According to r2SCAN+rVV10, RbTlTcBr6 (C2/c) has a V/N of 35.8 A^3/atom.
According to r2SCAN, RuCoMg2Sb2 (Ibam, no. 72) has a V/N of 18.9 A^3/atom.
According to r2SCAN, InTaIr2 (P4/mmm, no. 123) has a V/N of 16.4 A^3/atom.
According to r2SCAN+rVV10, InPbCl3 (R-3, no. 148) has a V/N of 30.0 A^3/atom.